DFT results

* single W adatom on the Cu_0.75Zn_0.25 top layer of Cu(100): r²SCAN+rVV10 (remark: the adatom is metastable, as it's lower once it enters or rearranges the surface; functionals disagree on its spin; the added element's arrangement is assumed) energy change for site exchange with a surface atom -1.517 eV
* isolated copper adatom on the (111) surface of aluminum subjected to 3% tensile biaxial strain: r²SCAN+rVV10 energy change for site exchange with a surface atom -0.478 eV